DFT results

At the TM level, LaMn2Si2C (space group P4/mmm, #123) (alternating spin-up and spin-down (001) planes) shows a density of states within about 0.4 eV of the Fermi level of 0.610 states/eV per atom and a largest spin moment on one atom of 0.595 μB.
At the r2SCAN+rVV10 level, C4H12Cl2CoN20 (space group P4nc) (at 4 GPa) (remark: doubtful) shows a hole mass (harmonic mean over directions) of 1.214 m_e.
At the r2SCAN-L level, Li2HgSiSSe3 (space group Cm, #8) (remark: doubtful) shows a hole mass (harmonic mean over directions) of 1.150 m_e.
At the hybrid DFT (HSE06) level, CsAlS2 (space group C2/c) (on the lattice of CsAlSe2) shows an elastic Debye temperature of 136.3 K.
At the DFT (r2SCAN) level, ZnHg4Se2Te3 (space group I-4m2, #119) ((001) in-plane biaxial strain of +1%) shows a volume of 31.9 Å³ per atom.
At the rVV10 level, LaCoAuGa2 (space group P4/nmm, #129) shows a density of states within about 0.2 eV of the Fermi level of 0.872 states/eV per atom.
According to DFT (r2SCAN), VReFe4 (space group F-43m, #216) has an elastic constant C44 of 108.3 GPa, a largest spin moment on one atom of 2.656 μB, a Poisson's ratio (Hill average) of 0.257, a longitudinal speed of sound in a polycrystal of 5.566 km/s, a transverse speed of sound in a polycrystal of 3.183 km/s and an elastic Debye temperature of 454.1 K.
At the DFT (r2SCAN) level, CaMg2BN3 (space group I4/mmm, #139) shows a volume of 12.2 Å³ per atom.